RPBE ΔSCF on r²SCAN+rVV10 geometries predicts that a surface Ta atom (bonded to 5 N, and to O of the adsorbate; 0.5 Å below the adsorbate-free surface's top heavy atom) beside reacted SOCl2 (split into OS (on Ta) and 2 × Cl (on Ta)) on bare cubic TaN(100), distorted (coverage 0.65 per nm²) (remark: its lab check passed, but had no case like this; the thin slab distorts; the surface is metastable, as it has a lower form; the slab is probably too thin, so it may be 0.4 eV off; other products may be lower) has an EB(Ta 4f7/2) − EB(substrate Ta 4f7/2) of 0.02 eV.